With r2SCAN + Landauer transport, we obtain for interstitial-site C at the 64° asymmetric boundary joining (8 -9 1 12) and (3 2 -5 -18) grain surfaces in Ru (hcp) (rank 78 among 106 sites, lowest MLIP energy first, solute density 0.8 nm⁻²) (remark: this method missed its lab check on pure metals' clean boundaries; it moved off that site as it relaxed) a solute contribution to the specific grain boundary resistance of 0.056 fΩ m², a specific resistance of 0.748 fΩ m², a 1 − T̄ for electrons incident from the (8 -9 1 12) grain (T̄ = mean transmission probability) of 55.5 %, a 1 − T̄ for electrons incident from the (3 2 -5 -18) grain (T̄ = mean transmission probability) of 57.3 % and a Landauer conductance per unit cross-sectional area of 0.7533 ×10¹⁵ S/m². With LAK + Landauer transport, we obtain for Ta at the Σ11 (113)[1-10] symmetric tilt grain boundary in bcc Mo (substituting for Mo, 3.04 solute atoms per nm²) (remark: the same calculation in r2SCAN missed its lab check on pure metals' clean boundaries; may not be converged) a solute contribution to the specific grain boundary resistance of -0.016 fΩ m², a specific resistance of 0.894 fΩ m², a mean electron reflection probability of 51.2 % and a Landauer conductance per unit cross-sectional area of 0.5734 ×10¹⁵ S/m². Calculations on S at the Σ5 (310)[001] symmetric tilt grain boundary of Cu (fcc) (replacing Cu, 4.95 solute atoms per nm²) with r2SCAN + Landauer transport (remark: this method missed its lab check on pure metals' clean boundaries; the solute changed the boundary's structure) yield a solute contribution to the specific grain boundary resistance of 0.509 fΩ m², a specific resistance of 0.662 fΩ m², a mean electron reflection probability of 43.1 % and a Landauer conductance per unit cross-sectional area of 0.6510 ×10¹⁵ S/m². Calculations on Ni substituting for Al at the Σ3 (112)[1-10] symmetric tilt grain boundary in CsCl-type NiAl (4.98 solute atoms per nm²) with LAK + Landauer transport (remark: the same calculation in r2SCAN missed its lab check on pure metals' clean boundaries; the solute changed the boundary's structure; may not be converged) yield a solute contribution to the specific grain boundary resistance of 0.215 fΩ m², a specific resistance of 0.521 fΩ m², a mean electron reflection probability of 35.2 % and a Landauer conductance per unit cross-sectional area of 0.6765 ×10¹⁵ S/m².